Formula & Symmetry & System & Method & Result \\
\hline
Cu₂GeS₃ & Imm2 & - & GGA-PBEsol & volume per atom 18 Å3/atom \\
TiMnCo4Sn2 & P4/mmm & 1 + 1 superlattice & r²SCAN & speed of sound (longitudinal, polycrystalline) 5.777 km s⁻¹; vt (polycrystal) 3.222 km s⁻¹; Debye temperature from elastic constants 447.9 K \\